{"formula": "single B atom adsorbed on Ta(110)", "xc": "transition-state theory on r2SCAN+rVV10", "remark": "this method missed its lab check on barriers", "jump rate per path along the easiest diffusion direction at 25 °C [s⁻¹]": 6.5e-06, "jump rate per path along the easiest diffusion direction at 100 °C [s⁻¹]": 0.028, "jump rate per path along the easiest diffusion direction at 250 °C [s⁻¹]": 390, "jump rate per path along the easiest diffusion direction at 400 °C [s⁻¹]": 79000}
{"formula": "adsorbate-free rutile-type TiO2(110)", "case": "ordered monolayer of the alcohol C10H5F17O (R-OH → RO* + H*, R = 1H,1H,2H,2H-perfluorodecyl, H* on a surface anion), molecules packed at 2.61 per nm², 1 to a cell", "xc": "rev-vdW-DF2", "remark": "this kind of calculation missed its lab check; sensitive to the slab's thickness; such changes were mostly too negative", "vacuum level shift ΔE_vac on coating, excluding band bending [eV]": -0.50}
{"formula": "Sb atom dissolved interstitially in amorphous Hf41Si11N48", "case": "relaxed from the largest voids, site-averaged", "xc": "PBEsol on r2SCAN geometries", "remark": "not checked against measurements; a learned potential made the glass", "formation energy in the Sb-rich limit (bulk Sb reference) [eV]": 0.84}
{"formula": "V_O in a-In-W-O (In:W = 5:1)", "xc": "DD-PBE0", "remark": "a learned potential made the glass; not checked against measurements", "site-to-site standard deviation of the minimum single-hop vacancy migration barrier, q = +2 [eV]": 0.40}